Calculated properties

Compound, Symmetry, System, Functional, Result
B1 titanium monocarbide(100) surface, -, "outermost layer TiC, subsurface TiC", r2SCAN, "surface relaxation Δz of the outer Ti atoms (relative to the slab center, outward positive) -0.08 Å; surface relaxation Δz of the outer C atoms (relative to the slab center, outward positive) 0.02 Å"
YCoGe2(010) surface, Cmcm, "outermost layer Ge, subsurface Y", r2SCAN, "surface relaxation Δz of the outer Ge atoms (relative to the slab center, outward positive) -0.08 Å"
TiFe(100) surface, Pm-3m, "outermost layer half a layer of Fe, subsurface Ti", r2SCAN, "surface relaxation Δz of the outer Fe atoms (relative to the slab center, outward positive) -0.30 Å"
rock-salt europium monosulfide(110) surface, -, "outermost layer half a layer of EuS, subsurface EuS", r2SCAN+rVV10, "surface relaxation Δz of the outer Eu atoms (relative to the slab center, outward positive) -0.15 Å; surface relaxation Δz of the outer S atoms (relative to the slab center, outward positive) -0.04 Å"
ordered Y2AsTe0.5Se0.5(111) surface, P2/m, "outermost layer Y4As2TeSe, subsurface Y4As2TeSe", r2SCAN+rVV10, "surface relaxation Δz of the outer As atoms (relative to the slab center, outward positive) 0.08 Å; surface relaxation Δz of the outer Te atoms (relative to the slab center, outward positive) 0.34 Å; surface relaxation Δz of the outer Se atoms (relative to the slab center, outward positive) 0.01 Å"
HfTi2O(021) surface, Cmmm, "outermost layer Ti, subsurface HfO", r2SCAN, "surface relaxation Δz of the outer Ti atoms (relative to the slab center, outward positive) -0.21 Å"
brannerite-type zinc metavanadate(201) surface, C2/m, "outermost layer O, subsurface O", r2SCAN, "surface relaxation Δz of the outer O atoms (relative to the slab center, outward positive) 0.15 Å"
Sc4ZrN5(011) surface, Immm, "outermost layer half a layer of N, subsurface Sc, N, Sc, N and Zr", r2SCAN, "surface relaxation Δz of the outer N atoms (relative to the slab center, outward positive) -0.14 Å"
Zn3Ta2O8(001) surface, C2/c, "outermost layer half a layer of Zn, subsurface 2 O", r2SCAN, "surface relaxation Δz of the outer Zn atoms (relative to the slab center, outward positive) -0.57 Å"
CsCu2Br3, Cmcm, "(010) surface, ending in Cs over Br", r2SCAN+rVV10, "surface relaxation Δz of the outer Cs atoms (relative to the slab center, outward positive) -0.46 Å"
CaMgGe2O6(110) surface, C2/c, "outermost layer O, subsurface Ca", r2SCAN, "surface relaxation Δz of the outer O atoms (relative to the slab center, outward positive) -0.03 Å"
Ca3La2Si4, P21/c, "(010) surface, ending in CaLa over Si", r2SCAN, "surface relaxation Δz of the outer Ca atoms (relative to the slab center, outward positive) -0.08 Å; surface relaxation Δz of the outer La atoms (relative to the slab center, outward positive) -0.50 Å"
YPdZn, Pnma, "(001) surface, ending in Y over Pd", r2SCAN, "surface relaxation Δz of the outer Y atoms (relative to the slab center, outward positive) -0.18 Å"
Y2FeCrO6(10-1) surface, P21/c, "outermost layer 2 O, subsurface O", r2SCAN+U, "surface relaxation Δz of the outer O atoms (relative to the slab center, outward positive) -0.19 Å"
La3AgSiS7(10-10) surface, P63, "outermost layer S, subsurface S and La", r2SCAN, "surface relaxation Δz of the outer S atoms (relative to the slab center, outward positive) -0.05 Å"
Ca4IrGa(010) surface, C2/c, "outermost layer 2 Ca, subsurface Ga", r2SCAN, "surface relaxation Δz of the outer Ca atoms (relative to the slab center, outward positive) -0.05 Å"